{"compound": "α-cristobalite SiO2(101) with 4.9 single silanols per nm²", "system": "band of the Si-O stretch of OH bonded to Si (mixed with the bend of OH bonded to Si; motion of the slab's own bonds; the lower in wavenumber of 2 such; 7 modes per cell), 1.6 nm² cell", "method": "HSE06-D3(BJ)", "remark": "such values missed their lab check in r2SCAN+rVV10", "intensity-weighted average harmonic wavenumber [cm⁻¹]": 897}
{"compound": "β-Si3N4(0001) with 6.0 NH2 and 6.0 NH per nm²", "system": "band of the scissor of NH2 bonded to Si (3 modes per cell) at the reacting site after the step N-H* + Hf(NEtMe)4 → N-Hf(NEtMe)3* + HNEtMe, 1.5 nm² cell", "method": "r2SCAN+rVV10", "remark": "such values missed their lab check in r2SCAN+rVV10; the product may have lower forms", "intensity-weighted average harmonic wavenumber [cm⁻¹]": 1544, "harmonic wavenumber after deuteration (H → D) [cm⁻¹]": 1149}
{"compound": "otherwise H-covered Si(001)-2×1", "system": "band of the bend of SiH bonded to Ge and two Si (2 modes per cell) at the reacting site after the step Cl* + H* → HCl(g) (with one atom from each of two neighbouring top atoms that aren't dimerised (SiH-Cl and GeH-H); each site atom also has an outer H), 2.4 nm² cell", "method": "DFT-PBEsol", "remark": "the product may have lower forms", "intensity-weighted average harmonic wavenumber [cm⁻¹]": 586}